Ta4AlB10 (space group P6/mmm), niobium at the tantalum position (site 1 of 2), with 8.33% niobium; r2SCAN+SOC; mean density of states in a window of roughly ±0.4 eV centred on EF 0.243 states/eV per atom
LaCu7O12 (space group Im-3), cadmium at the copper position (6-fold site), 1 of 14 replaced; r2SCAN+rVV10+SOC; mean density of states in a window of roughly ±0.4 eV centred on EF 0.354 states/eV per atom